Simulation summary

V_O in amorphous In-Mg-Zn-O (In:Mg:Zn = 3:1:2 at. ratio)
functional: HISS
remark: a learned potential made the glass; leaves out levels buried in the valence band; some of its traps are shallow in r2SCAN, and may ionise in a larger cell
SD over sites of the filled KS defect level, q = 0: 0.43 eV

an O vacancy in amorphous In-Sn oxide (In:Sn = 5:1)
functional: HSE06 (relaxed in HSE06)
remark: a learned potential made the glass; probably too shallow; leaves out levels buried in the valence band; some of its traps are shallow in r2SCAN, and may ionise in a larger cell
SD over sites of the filled KS defect level, q = 0: 0.17 eV

an O vacancy in amorphous In-Si oxide (In:Si = 5:1)
functional: HSE06 (relaxed in HSE06)
remark: a learned potential made the glass; probably too shallow; leaves out levels buried in the valence band; some of its traps are shallow in r2SCAN, and may ionise in a larger cell
SD over sites of the filled KS defect level, q = 0: 0.43 eV

H interstitial in amorphous In-Sn-Zn-O (In:Sn:Zn = 4:1:1)
functional: HISS
remark: a learned potential made the glass; not checked against measurements; leaves out levels buried in the valence band; some of its traps are shallow in r2SCAN, and may ionise in a larger cell
σ across sites of the filled Kohn–Sham defect level (charge -1), hydroxyl with a trapped electron pair: 0.57 eV

H interstitial in amorphous In-Ga-Sn-O (In:Ga:Sn = 1:1:1)
functional: HISS
remark: a learned potential made the glass; not checked against measurements; leaves out levels buried in the valence band; some of its traps are shallow in r2SCAN, and may ionise in a larger cell
σ across sites of the filled Kohn–Sham defect level (charge -1), hydroxyl with a trapped electron pair: 0.54 eV

missing oxygen atom in amorphous In-W oxide with an In-to-W atomic ratio of 5:1
functional: HISS
remark: a learned potential made the glass; leaves out levels buried in the valence band
SD over sites of the filled KS defect level, q = 0: 0.47 eV

H-occupied O vacancy in amorphous In-Nb oxide with In:Nb = 5:1
functional: r²SCAN
remark: a learned potential made the glass; not checked against measurements; leaves out levels buried in the valence band; some of its traps are shallow in r2SCAN, and may ionise in a larger cell
SD over sites of the filled KS defect level, q = -1: 0.34 eV